C-type yttrium sesquioxide, hafnium-vacancy pair (Hf_Y–V_Y), in its lowest form at each charge by DD-r²SCAN (remark: not checked against measurements) → lowest of the three principal elastic dipole components, charge -2, Fermi level pinned to the VBM (positive = lattice dilation) -3.6 eV, elastic dipole P_mid (intermediate eigenvalue, positive for outward expansion of the crystal), charge -2, E_F = VBM 0.8 eV, largest principal elastic dipole component, q = -2, Fermi level referenced to and set at the VBM (positive sign for lattice dilation) 9.8 eV
unmodified titanium (0001), ordered monolayer of the phosphonic acid C4H11O3P (R-PO(OH)2 → RPO3H* + ½ H2, R = butyl), 3.85 molecules per nm², 2 per cell by rev-vdW-DF2 (remark: this kind of calculation missed its lab check; r2SCAN+rVV10's magnetism here may be an artefact; without spin, though the layer may be magnetic) → height of the monolayer's topmost atom above that of the uncoated surface, excluding hydrogen atoms 6.9 Å
single Pb atom on suspended single-layer 1T-HfSe2 with one V_Se in the top face, where it lands from above, in a periodic sheet of 47 atoms by HSE06+rVV10 on r²SCAN+rVV10 geometries (remark: the spin state depends on the k-mesh) → HOMO level, with the atom-side vacuum level as zero -4.89 eV, bottom empty electronic level, measured from the vacuum level on the side where the atom sits -4.63 eV
Zn_5 cluster on the clean distorted cubic TaN(100) surface, lowest form found, unreacted with the surface by DFT-PBEsol (remark: the same calculation in r2SCAN+rVV10 missed its lab check; a larger cell may hold a lower, longer shape; a soft, vacancy-free slab, unlike the real crystal) → −E_form per atom of the adsorbed cluster, relative to isolated adatoms (positive = stable) 0.45 eV, E_(N−1) + E_1 − E_N (adsorbed clusters and isolated adatom) 0.77 eV, E_f/atom, referenced to the bulk metal 0.44 eV, E_b/n relative to isolated gas-phase atoms (positive = bound) 1.14 eV, splitting energy into 3-atom + 2-atom adsorbed clusters 0.82 eV
the reaction SiH3N(CH3)2* → SiH2N(CH3)2* + H* on Co/Si-terminated CoSi(100) precovered with 8.5 Cl per nm², 1.17 nm² cell by harmonic transition-state theory on r²SCAN+rVV10//rev-vdW-DF2 (remark: the same calculation in rev-vdW-DF2 missed its lab check on clean surfaces' barriers; the surface itself rearranges; the energy of spin polarization is rev-vdW-DF2's; the layer rearranges into a higher form than its reference, and a lower one may exist; the slab's lower magnetic state isn't used; may be too fast, as any rise to the separated fragments isn't counted) → log10 of the rate constant of the forward reaction in s⁻¹ at 200 °C 4.9, log10 of the rate constant of the forward reaction in s⁻¹ at 300 °C 6.0, log10 of the rate constant of the forward reaction in s⁻¹ at 400 °C 6.8
diamond cubic elemental silicon, selenium-tin pair (Se_Si–Sn_Si), net spin 1 μB at charge +1 and 0 μB at charge 0 by DFT-HSE06 (remark: such energies were too low in their lab check) → vertical optical emission energy, conduction band to defect, charge +1 before capture 0.17 eV, vertical photoionization energy for electron emission from charge state 0 0.21 eV, E_em for hole capture at q = 0 (vertical, if radiative) 0.93 eV, vertical valence-band-to-defect transition energy, initial charge +1 0.96 eV
indium gallium oxide (amorphous, 2 In per 1 Ga), Ga atom (bonded to 5 O at 1.83 to 2.29 Å), defect-free, quenched sample 5 by r²SCAN with semicore states (remark: such values missed their lab check; a learned potential made the glass) → C_Q(⁷¹Ga) 16.2 MHz
a single Sn adatom on W(100) by r²SCAN+rVV10 (remark: the slab's magnetism may be an artefact) → energy change upon incorporation by exchange with a surface atom 1.271 eV